First-principles data

crystal, symmetry, case, method, remark, result
baddeleyite (zirconia), -, "Ir_{Zr} defect, M_tot = 1 μ_B at q = -2, M_tot = 0 μ_B at q = -3", DFT (r2SCAN), "one charge is never the lowest (negative U); such barriers missed their lab check, and real ones can be far lower", classical electron capture barrier at charge -2 from the configuration coordinate diagram 0.03 eV; electron capture barrier from Marcus theory (initial charge state -2) 0.02 eV
clean Au(111), -, "ordered monolayer of the carboxylic acid C8H8O2 (R-COOH → RCOO* + ½ H2, R = benzyl), coverage 3.92 molecules nm⁻², 2 per surface cell", rev-vdW-DF2, not checked against measurements; without the herringbone reconstruction, "SAM formation energy per molecule vs the unfunctionalized surface and gas-phase precursor (negative if exothermic) -0.19 eV; ΔE_rxn per unit area (vs uncoated surface + gas, negative if exothermic) -0.8 eV/nm²; bare-substrate work function 5.50 eV"
clean Co(0001), -, "ordered monolayer of the carboxylic acid C13H10O2 (R-COOH → RCOO* + ½ H2, R = biphenyl-4-yl), coverage 4.76 molecules nm⁻², 2 per surface cell", rev-vdW-DF2, not checked against measurements; uncertain by about 0.2 μB, adsorption-induced change in the spin magnetic moment of the ferromagnetic slab -0.2 μB per molecule
"acetic acid adsorbed on 4H-SiC(000-1), with one H on each top C atom", -, associative (non-dissociative) adsorption at 1.02 nm⁻², RPBE-D3//r2SCAN+rVV10, not checked against measurements, adsorption energy (negative if bound) -0.30 eV
S in place of one Ti atom in the top plane of the Ti(0001) surface, -, -, BEEF-vdW on rescaled rev-vdW-DF2 geometries, "the same calculation in rev-vdW-DF2 missed its lab check on pure metals; magnetic, but relaxed without spin", "substitution energy of S for Ti (S referenced to gas-phase H2S minus H2, Ti to solid Ti) -2.67 eV; segregation energy relative to the equivalent site 4.5 Å below the surface (negative if this site is favored) -1.61 eV"
wet-etch step in which aqueous F⁻ breaks the Nb-N bond of NbO(OH)2-NHNbO(OH)2 (a surface cluster model of surface-oxidized niobium nitride), -, "with 3 extra explicit water molecules and 1 M etchant, route where the new group first attaches to the metal", ωB97M-V/SMD//B3LYP-D4, "this method missed its lab check; the change with temperature is unreliable; the metal has fewer neighbors than in many solids, so may react far more easily than its film; the metal may hold too few waters; ωB97M-V's barriers on metals are below measured ones; forms with a further bridge, which can be much lower, were left out", ΔG‡ at 80 °C (maximum rise in G from the reactants or any prior minimum) 24.0 kJ mol⁻¹; base-10 logarithm of the per-bond Eyring rate in s⁻¹ at 80 °C and an etchant concentration of 1 mol L⁻¹ 9.3
"bare WC(0001), ending in W", -, "ordered monolayer of the amine C10H6F17N (R-NH2 → RNH2*, R = 1H,1H,2H,2H-perfluorodecyl)", BEEF-vdW on rev-vdW-DF2 geometries, this kind of calculation missed its lab check, "grafting density σ with minimum energy per molecule (σ = 2.28, 2.73 or 3.42) 3.42 molecules/nm²"
bilayer of GaSe-type Ga2SSe (Se-Ga-Ga-S from the bottom) on PtSe2 in AbC BccB stacking, -, "atomic planes listed from the bottom, A/B/C for anions, layers strained to share one in-plane unit cell", rev-vdW-DF2, not checked against measurements; sensitive to the choice of valence shells, energy relative to AbC AbbA stacking 2.86 meV per unit cell; d_int (distance between the layers' facing atomic planes) 3.152 Å
α-alumina, "R-3c, rhombohedral", "Ta_{Al} defect, N↑ − N↓ equivalent to 1 μB at q = -3 and 0 μB at q = -4, higher-lying local minimum at q = -3", DFT (r2SCAN), one charge is never the lowest (negative U); an unsure charge correction, offset ΔQ of the potential energy curve minima for charge states -3 and -4 2.09 amu^½ Å; ΔR_max between charge states -3 and -4 0.26 Å
wurtzite aluminum nitride, -, "Mg_{Al}-H_{i}, charge +1, spin 1/2, about Cs symmetry, nucleus: N with 4 Al at 1.88 to 1.90 Å, 2.93 Å from the atom with the most spin", hybrid DFT (HSE06), -, ¹⁴N principal hyperfine coupling constant (smallest in magnitude) -1.06 MHz; principal component of A(¹⁴N) with the second-largest magnitude -1.09 MHz; A(¹⁴N) principal value (largest in magnitude) 9.59 MHz; core polarisation term of the ¹⁴N isotropic HFCC -3.45 MHz
α-cristobalite SiO2(101) with 4.9 single silanols per nm², -, "band of the Si-O stretch of OH bonded to Si (mixed with the bend of OH bonded to Si; motion of the slab's own bonds; 10 modes per cell) at the reacting site before the step O-H* + MoOCl4 → O-MoOCl3* + HCl, 1.6 nm² cell", r2SCAN+rVV10, such values missed their lab check in r2SCAN+rVV10, intensity-weighted band centre (harmonic) 922 cm-1; harmonic frequency ω of the deuterated analog (D for H) 882 cm-1
titanium disilicide, "Cmcm, orthorhombic", "silver diffusing by the vacancy mechanism, on the Ti site, paired with a V_Ti, axes a < c < b", PBEsol on r2SCAN geometries, not checked against measurements; an upper bound; activation energies built on it missed their lab check, "migration barrier Em (∥ [001]) 4.36 eV; upper bound on Em for in-plane migration in (010) 5.56 eV; maximum saddle-point energy of the dopant-moving jumps, with the lowest dopant–vacancy pair as zero 3.10 eV"
bare (110) surface of RuAl, -, "ordered monolayer of the thiol C4H10S (R-SH → RS* + ½ H2, R = butyl), coverage 3.19 molecules nm⁻², 2 per surface cell", optB88-vdW on rev-vdW-DF2 geometries, not checked against measurements; r2SCAN+rVV10's magnetism here may be an artefact; noisy by about 0.05 eV, bare-substrate work function 4.92 eV
reaction Ni(tmeda)Cl* + AlH3Cl* → NiH(tmeda)Cl* + AlH2Cl* on Al-terminated NiAl(100), -, tmeda: tetramethylethylenediamine, harmonic transition-state theory on optB88-vdW//rev-vdW-DF2, the same calculation in rev-vdW-DF2 missed its lab check on barriers, "log10 of the site-normalized forward rate constant in s⁻¹ at unit coverages, 200 °C 11.9; log10 of the site-normalized forward rate constant in s⁻¹ at unit coverages, 300 °C 12.1; log10 of the site-normalized forward rate constant in s⁻¹ at unit coverages, 400 °C 12.2; lg(k_rev/s⁻¹) at 300 °C, site-normalised, unit coverages 11.2"
substitutional S at the Mo site 4.6 Å below the Si-terminated (10-11) surface of hexagonal MoSi2, -, off-site relaxation of S, BEEF-vdW on rescaled rev-vdW-DF2 geometries, the same calculation in rev-vdW-DF2 missed its lab check on pure metals, "substitution energy of S for Mo (S referenced to gas-phase H2S minus H2, Mo to solid Mo) 4.22 eV"
amorphous In-Ga-Zn oxide (In:Ga:Zn = 2:1:1), -, "H atom (neighbours Ga at 1.64 Å (which has 4 O), In at 2.34 Å (2 O); nearest O at 2.60 and 2.64 Å) at an O vacancy with one H 3.7 Å away (charge -1; as H on metal; the missing O was bonded to 1 In, 1 Ga and 1 Zn; the metals nearest to the vacant site are In at 2.2 Å, In at 2.6 Å, Ga at 3.3 Å, Zn at 3.6 Å and Ga at 3.8 Å)", DFT (r2SCAN), "such values missed their lab check, which had only other elements; a learned potential made the glass; it may ionize in a larger cell; metals trap two of the electrons, and in HSE06 such forms are almost never as stable as charge +1; includes a lasting rearrangement of the glass", ²H C_Q 0.059 MHz; EFG tensor asymmetry 0.12
amorphous InGaZnO4 generated with a cooling rate of 3 K/ps, -, "O atom (bonded to 1 In and 2 Ga; 3.52 Å from the defect) at an O vacancy (charge +2; the missing O was bonded to 2 Ga and 2 Zn; nearest metals Ga at 2.1 Å, Zn at 2.2 Å, Zn at 2.3 Å, Ga at 2.4 Å and In at 3.4 Å)", DFT (r2SCAN), such values missed their lab check; a learned potential made the glass, nuclear quadrupole coupling constant C_Q of ¹⁷O 5.21 MHz; EFG tensor asymmetry 0.52
"P21/c-phase HfO2 with 3.12% of cation sites Al, 3.12% of cation sites Sc and 1.56% of O sites vacant to compensate charge", -, "no applied stress, one SQS realization with cell contents Hf30AlScO63", hybrid DFT (HSE06), not checked against measurements, computed bandgap energy (counting any defect levels) 5.5 eV
the reaction Al(N(CH3)2)3I* → Al(N(CH3)2)3* + I* on Al/Cu-terminated θ-CuAl2(101), -, -, r2SCAN+rVV10//rev-vdW-DF2, the same calculation in rev-vdW-DF2 missed its lab check, transition-state energy relative to the adsorbed reactant 0.63 eV
single Rh impurity in carbon-doped silicon oxide (SiCOH) with 25% CH2 bridging, -, "q = 0, average of the lowest-energy sites of the cells", PBEsol on r2SCAN geometries, not checked against measurements; the glass is a bond-switching model, heat of solution relative to bulk Rh 3.76 eV; solution energy relative to a free Rh atom -2.91 eV
tantalum, "Im-3m, cubic", Pd_{i} defect, RPBE on r2SCAN geometries, not checked against measurements, heat of solution of Pd from bulk palladium 3.27 eV
polar o-HfO2 with 6.25% of the cations replaced by Sr and 3.12% of the O sites left vacant as compensation, -, "(111) film biaxially strained by -2%, one Hf30Sr2O62 SQS, P reversal in 32 f.u., lowest path found, path unconstrained", DFT (r2SCAN), not checked against measurements; the path passes a structure below both polar states, polarization reversal barrier 23.2 meV per formula unit
bilayer van der Waals heterostructure of MgCl2 on ZrS2 in the antiparallel AbC BaC configuration, -, "atomic planes listed from the bottom, A/B/C for anions, layers strained to share one in-plane unit cell", rev-vdW-DF2, not checked against measurements, energy measured from that of the AbC AcB stacking sequence 8.25 meV per unit cell; d_int (distance between the layers' facing atomic planes) 3.103 Å; electrostatic potential offset between vacuum plateaus (top minus bottom) 80.1 mV; wavenumber of the rigid-layer shear mode 16.4 cm-1; LB mode frequency (rigid-layer approximation) 40.8 cm-1
the reaction Rh(C2H4)2(acac)* → Rh(C2H4)2* + acac* on Rh(211) precovered with 7.3 CO per nm², -, "1.78 nm² cell, acac: acetylacetonate", RPBE//rev-vdW-DF2, "the barrier may be far too high, as the path may not begin at the reactant's lowest pose; a lower path may have been missed; the reactant is unbound in this method, so this means little", transition-state energy relative to the adsorbed reactant 1.92 eV